DFT results

Compound & Symmetry & Case & Functional & Result \\
\hline
C₂₆H₁₀F₄S₄ & P2₁/c & at 0.5 GPa & PET-MAD-S 1.6+D3(BJ) (machine-learned potential) & frequency of the lowest Γ-point optical mode (negative values denote imaginary frequencies) 18.62 cm^-1 \\
Ag₂CaGeS₄ & I-42m & - & HSE06 hybrid DFT & theoretical minimum vertical band gap 1.748 eV \\